Task: estimate the DFT (r2SCAN) result for a dilute Zr impurity in FeMn3Si4 (R3).
Answer: zirconium heat of solution 0.94 eV, solution enthalpy ΔH_sol of Zr at the solid solubility limit 2.76 eV and misfit volume of Zr 12.8 Å³

Task: estimate the DFT (r2SCAN) result for a dilute Zr impurity in Ti3B4 (Immm).
Answer: zirconium heat of solution 0.36 eV, solution enthalpy ΔH_sol of Zr at the solid solubility limit 0.43 eV and misfit volume of Zr 5.8 Å³